Q: What does MACE-MPA-0 (machine-learned potential) give for Se10SnZr4 (space group C2/m) (remark: doubtful: it includes the strain energy of another functional's geometry)?
A: The formation enthalpy is -1.12 eV/atom.

Task: estimate the vdW-DF3-opt1 result for the C3Ti2Zr2 (010) surface (space group C2/m) (4.8-Å-thick slab) (remark: doubtful: it includes the strain energy of another functional's geometry).
Answer: surface energy σ 3.14 J/m^2

Task: estimate the DFT-LDA result for Pb_Al (next to 6 Al and 8 Fe) in Al3Fe2Ni (space group P4/mmm) (1 out of 12) (remark: doubtful).
Answer: total magnetic moment per cell 0.000 Bohr magnetons

Q: What does r2SCAN meta-GGA give for the CoNbTa (110) surface (space group Fmmm) (6.4-Å-thick slab)?
A: The DOS within ~0.2 eV of EF is 1.052 states/eV per atom.

Task: estimate the DFT (PBEsol) result for neutral O_i in Al8EuFe4 (space group I4/mmm) (26-atom supercell).
Answer: DOS within ~0.4 eV of EF 0.956 states/eV per atom, spin polarisation of the electronic states near the Fermi level 18.50 %, total magnetic moment per cell 23.55 Bohr magnetons and maximum local spin moment 6.514 Bohr magnetons

Task: estimate the HSE06 hybrid DFT result for the ClO3ScSr2 (100) surface (space group P4/nmm) (4.1-Å-thick slab).
Answer: E_vac − E_CBM 1.79 eV

Task: estimate the MS-B86bl result for the (11-20) surface of RhNiCu2 (space group R-3m) (7.7 Å film).
Answer: theoretical Eg 0.00 eV

Q: What does WC give for ErTiGe (space group P4/nmm)?
A: The theoretical Eg is 0.00 eV.

Q: What does DFT-LDA give for neutral V_Sb (site 5 of 6) in Al5InSb6 (space group Pm) (24-atom supercell) (remark: doubtful)?
A: The total magnetic moment per cell is 0.000 Bohr magnetons and the maximum local spin moment is 0.000 Bohr magnetons.

Q: What does r2SCAN+D4 give for the Mg2RaS3 (010) surface (space group Immm) (13.0-Å-thick slab)?
A: The surface energy σ is 0.57 J/m^2.

Task: estimate the r2SCAN+D3(BJ) result for I_S in Cu2S4SnZn (space group I-4) (1 out of 16).
Answer: theoretical occupied-unoccupied gap 0.000 eV

Q: What does r2SCAN meta-GGA give for C_N (next to 2 Ga, 3 Sc and 1 Y) in GaN6Sc2Y3 (space group Cm) (1 out of 18)?
A: The length of lattice vector a is 14.62 angstrom, the length of lattice vector b is 3.342 angstrom, the cell parameter along the c axis is 6.746 angstrom, the average distance from the dopant site to its 6 nearest neighbors is 2.312 angstrom and the per-atom volume change ΔV/V0 is 0.920 %.

Task: estimate the r2SCAN+D3(BJ) result for Zn_In (site 3 of 8) in In8S3Se3Te2 (space group Pm) (1 out of 16).
Answer: length of lattice vector a 6.984 angstrom, length of lattice vector b 4.050 angstrom, cell parameter along the c axis 16.79 angstrom, average distance from the dopant site to its 4 nearest neighbors 2.518 angstrom and per-atom volume change ΔV/V0 -1.931 %

Task: estimate the r2SCAN+D3(BJ) result for Si_Ga (site 3 of 4) in Ga4S3Se (space group P-6m2) (1 out of 32).
Answer: length of lattice vector a 3.626 angstrom, cell parameter along the c axis 31.26 angstrom, average distance from the dopant site to its 4 nearest neighbors 2.256 angstrom and per-atom volume change ΔV/V0 -0.259 %

Task: estimate the r2SCAN+SOC result for neutral S_Se in BiKSSe (space group R3m) (28 atoms per supercell, pure elements as reference) (remark: doubtful: it includes the strain energy of another functional's geometry).
Answer: defect formation enthalpy ΔHf -0.02 eV

Q: What does HSE06 hybrid DFT give for P_N in GaHf3N2 (space group P63/mmc) (1 out of 16)?
A: The DOS within ~0.4 eV of EF is 0.291 states/eV per atom.